Simulation summary

[r2SCAN with semicore states] amorphous InGaZnO4 (cooled at 270 K/ps), O atom (bonded to 1 In, 1 Ga and 2 Zn at 1.95 to 2.23 Å), defect-free, quenched sample 4 (remark: such values missed their lab check; a learned potential made the glass): ¹⁷O quadrupolar coupling constant C_Q = 2.58 MHz
[HSE06 on r2SCAN geometries] a-InGaZnO (In:Ga:Zn = 2:2:1), O atom (bonded to 2 In and 1 Ga; 3.25 Å from the defect) at interstitial H (charge -1; as a hydroxyl; nearest metals Ga at 2.4 Å, In at 2.6 Å, In at 2.7 Å, In at 3.2 Å and In at 3.2 Å) (remark: such values missed their lab check; a learned potential made the glass; metals trap two of the electrons, and in HSE06 such forms are almost never as stable as charge +1; includes a lasting rearrangement of the glass): ¹⁷O quadrupolar coupling constant C_Q = 3.83 MHz
[HSE06 on r2SCAN geometries] a-InGaZnO (In:Ga:Zn = 2:1:1), O atom (bonded to 2 In, 1 Ga and 1 Zn; 2.47 Å from the defect) at interstitial H (charge -1; as a hydroxyl; nearest metals Ga at 2.4 Å, In at 2.5 Å, In at 2.6 Å, Zn at 2.7 Å and In at 3.0 Å) (remark: such values missed their lab check; a learned potential made the glass; it may ionize in a larger cell; metals trap two of the electrons, and in HSE06 such forms are almost never as stable as charge +1): ¹⁷O quadrupolar coupling constant C_Q = 2.17 MHz
[r2SCAN with semicore states] amorphous InZnO_x (In/Zn = 1/1), O atom (bonded to 3 In at 2.08 to 2.12 Å), pristine structure from quench run 1 (remark: such values missed their lab check; a learned potential made the glass): ¹⁷O quadrupolar coupling constant C_Q = 4.28 MHz
[r2SCAN with semicore states] amorphous InGaO_x (In/Ga = 1/2), O atom (bonded to 2 In and 1 Ga at 1.83 to 2.13 Å), pristine structure from quench run 1 (remark: such values missed their lab check; a learned potential made the glass): ¹⁷O quadrupolar coupling constant C_Q = 5.88 MHz
[HSE06 on r2SCAN geometries] a-InGaZnO (In:Ga:Zn = 1:4:1), O atom (bonded to 1 In and 2 Ga; 2.72 Å from the defect) at an O vacancy (charge 0; the missing O was bonded to 1 In and 2 Ga; nearest metals In at 1.1 Å, Ga at 1.5 Å, Ga at 3.2 Å, Ga at 3.3 Å and Ga at 3.4 Å) (remark: such values missed their lab check; a learned potential made the glass; includes a lasting rearrangement of the glass): ¹⁷O quadrupolar coupling constant C_Q = 6.03 MHz
[r2SCAN] amorphous In-Ga-Zn oxide (In:Ga:Zn = 1:3:2), O atom (bonded to 1 In, 2 Ga and 1 Zn; 3.22 Å from the defect) at an O vacancy (charge 0; the missing O was bonded to 3 In and 1 Ga; nearest metals Ga at 1.7 Å, In at 2.2 Å, In at 2.5 Å, In at 2.6 Å and Zn at 3.1 Å) (remark: such values missed their lab check; a learned potential made the glass): ¹⁷O quadrupolar coupling constant C_Q = -1.83 MHz, electric field gradient asymmetry parameter = 0.44
[HSE06 on r2SCAN geometries] a-InGaZnO (In:Ga:Zn = 4:2:3), O atom (bonded to 1 In, 1 Ga and 2 Zn; 3.48 Å from the defect) at interstitial H (charge -1; as a hydroxyl; nearest metals In at 2.3 Å, Zn at 2.5 Å, In at 2.6 Å, Zn at 2.8 Å and In at 2.9 Å) (remark: such values missed their lab check; a learned potential made the glass; metals trap two of the electrons, and in HSE06 such forms are almost never as stable as charge +1; includes a lasting rearrangement of the glass): ¹⁷O quadrupolar coupling constant C_Q = -2.28 MHz
[r2SCAN] amorphous In-Ga oxide (In:Ga = 1:5), O atom (bonded to 3 In and 1 Ga at 1.84 to 2.55 Å), defect-free, quenched sample 2 (remark: such values missed their lab check; a learned potential made the glass): ¹⁷O quadrupolar coupling constant C_Q = 2.50 MHz, electric field gradient asymmetry parameter = 0.62
[HSE06 on r2SCAN geometries] amorphous In-Ga-Zn oxide (In:Ga:Zn = 3:1:1), O atom (bonded to 3 In and 1 Ga at 1.83 to 2.33 Å), defect-free, quenched sample 4 (remark: such values missed their lab check; a learned potential made the glass): ¹⁷O quadrupolar coupling constant C_Q = -3.04 MHz
[LAK on r2SCAN geometries] amorphous InGaO_x (In/Ga = 2/1), O atom (bonded to 2 In and 1 Ga at 1.86 to 2.14 Å) (the higher in coupling of 2 such), pristine structure from quench run 2 (remark: such values missed their lab check; a learned potential made the glass): ¹⁷O quadrupolar coupling constant C_Q = 5.31 MHz
[r2SCAN with semicore states] amorphous In-Zn oxide (In:Zn = 1:5), O atom (bonded to 1 In and 3 Zn at 2.00 to 2.16 Å), defect-free, quenched sample 1 (remark: such values missed their lab check; a learned potential made the glass): ¹⁷O quadrupolar coupling constant C_Q = 1.96 MHz
[HSE06 on r2SCAN geometries] amorphous InGaO_x (In/Ga = 3/1), O atom (bonded to 3 In and 1 Ga; 3.26 Å from the defect) at interstitial H (charge +1; as a hydroxyl; nearest metals In at 2.6 Å, In at 2.6 Å, Ga at 2.8 Å, In at 2.8 Å and In at 3.2 Å) (remark: such values missed their lab check; a learned potential made the glass; includes a lasting rearrangement of the glass): ¹⁷O quadrupolar coupling constant C_Q = -2.27 MHz
[r2SCAN] a-InGaZnO (In:Ga:Zn = 4:1:1), O atom (bonded to 3 In; 3.98 Å from the defect) at interstitial H (charge -1; as a hydroxyl; nearest metals In at 2.4 Å, In at 2.4 Å, In at 2.5 Å, In at 2.9 Å and Ga at 3.0 Å) (remark: such values missed their lab check; a learned potential made the glass; metals trap two of the electrons, and in HSE06 such forms are almost never as stable as charge +1; includes a lasting rearrangement of the glass): ¹⁷O quadrupolar coupling constant C_Q = 4.65 MHz, electric field gradient asymmetry parameter = 0.05
[LAK on r2SCAN geometries] amorphous In-Ga-Zn oxide (In:Ga:Zn = 1:2:1), O atom (bonded to 3 In and 1 Ga at 1.89 to 2.37 Å), defect-free, quenched sample 1 (remark: such values missed their lab check; a learned potential made the glass): ¹⁷O quadrupolar coupling constant C_Q = 4.54 MHz
[HSE06 on r2SCAN geometries] a-InGaZnO (In:Ga:Zn = 1:1:2), O atom (bonded to 1 In and 2 Ga; 3.52 Å from the defect) at an O vacancy holding one H (charge +1; as H on metal; the missing O was bonded to 1 In, 1 Ga and 2 Zn; nearest metals Zn at 1.9 Å, Zn at 1.9 Å, In at 2.3 Å, Ga at 2.9 Å and Ga at 3.6 Å) (remark: such values missed their lab check; a learned potential made the glass): ¹⁷O quadrupolar coupling constant C_Q = 4.27 MHz